Calculated properties

With DFT (r2SCAN), we obtain for a Ga atom (bonded to 4 O; 3.73 Å from the defect) at interstitial H (charge +1; as a hydroxyl; nearest metals Zn at 2.6 Å, In at 2.6 Å, In at 2.7 Å, Ga at 3.3 Å and Ga at 3.6 Å) in a-InGaZnO4 at a low density of 4.75 g/cm³ (remark: not checked against measurements; a learned potential made the glass; includes a lasting rearrangement of the glass; without the cell's charged background, about 0.2 eV higher per unit of positive charge; with the core hole its sign may differ) an initial-state Ga 1s binding-energy shift (relative to its element's mean in the defect-free film) of -0.29 eV and an initial-state Ga 1s binding-energy shift (relative to the same atom without the defect) of 0.06 eV.
Calculations on the band of the O-H stretch of OH bonded to Si (2 modes per cell) at the reacting site before the step O-H* + Si(nPr)Cl3 → O-SiCl3* + C3H8 on hydroxylated (101) face of α-cristobalite SiO2 with 4.9 OH nm⁻² present as single silanols (1.6 nm² supercell) with r²SCAN+rVV10 (remark: not checked against measurements) yield an infrared intensity (per cell, field normal to the surface) of 8.8 km/mol.